Computed values

hydroxylated monoclinic HfO2(001), with 7.6 bridging OH per nm², then modified (added HCl: 5.7 per nm²), recoil ejection of Cl from the surface, kick along the outward normal to the Cl atom, which has no covalent bonds to the surface and is outermost, 1.06 nm² cell at 0 K, one trajectory after a recoil of 5.597 eV; r2SCAN molecular dynamics; force pulling the Cl atom back toward the surface at 10.3 fs: 1.41 eV/Å; force pulling the Cl atom back toward the surface at 19.3 fs: 1.55 eV/Å; force pulling the Cl atom back toward the surface at 29.8 fs: 1.32 eV/Å; force pulling the Cl atom back toward the surface at 41.8 fs: 1.04 eV/Å; force pulling the Cl atom back toward the surface at 55.3 fs: 0.70 eV/Å